Calculations on the reaction O-Mn(iPr-amd)* + NH3 → O-Mn(NH2)* + HiPr-amd (co-reactant's ligand exchange; following O-H* + Mn(iPr-amd)2 → O-Mn(iPr-amd)* + HiPr-amd; the grafted Mn is bonded to one O and one OH of the surface; iPr-amd = N,N'-diisopropylacetamidinato) on α-cristobalite SiO2(101) with 4.9 single silanols per nm² (1.63 nm² cell) with rev-vdW-DF2//r2SCAN+rVV10 (remark: not checked against measurements) yield a ΔE_ads before reaction (negative if bound) of -0.83 eV, a ΔE_rxn from the separated reactants to the separated products, at the most favourable site found of 0.79 eV and an energy change from separated reactants to products still adsorbed on the surface of -0.02 eV.